Simulation summary

r2SCAN gives the (001) surface of CdO (Fm-3m) (11.8 Å film) an ionization energy of 4.98 eV.

PBE0@PBE gives the (10-10) surface of Mg4PBr5 (P-62m) (13.6 Å film) an ionization energy of 6.60 eV.

r2SCAN predicts that the (11-20) surface of MgZnO2 (P3m1) (4.9 Å film) has an ionization energy of 5.78 eV.

PBEsol predicts that the (100) ordered Ga0.6Al0.4As0.2Sb0.8 surface (Imm2) (8.6 Å thick layer) has an ionization energy of 4.68 eV.

PBE predicts that the (001) t-lanthanum niobate surface (5.9 Å thick layer) has an ionization energy of 6.81 eV.

optB88-vdW predicts that a sheet of orthorhombic SiP (Cmc21) (1 layer) has an ionization energy of 6.05 eV.

HSE06@PBE gives a free-standing 2D crystal of ordered InSe0.5S0.5 (P3m1) (2 monolayers) an ionization energy of 6.17 eV.

LDA gives a free-standing 2D crystal of ordered TiS0.5Te1.25Se0.25 (remark: doubtful) an ionization energy of 5.01 eV.